Simulation summary

molybdenum thermal ALD on the Mo(110) surface by alternating Mo(C6H6)(CO)3 and H2O2 pulses, doses: 10 Pa for 2 s then 100 Pa for 10 s, with 5 s purges by a mean-field microkinetic model on r²SCAN+rVV10//rev-vdW-DF2 (worse than guessing on published processes) (remark: this model missed its lab check; the model has no sink for the precursor's carbon, so any that stays limits growth; saturation is unsure, as dense layers rebuild the surface; no growth of Mo, with solid MoO2 favoured; that may be false, as this functional puts deposition too far uphill; the precursor alone deposits more if its residues can form a compound; the lack of growth may be false, as a ligand can't leave in the model; a gap in growth may be false, as a full layer can jam in the model) -> net Mo growth per cycle (300 °C) 0.00 atoms/nm²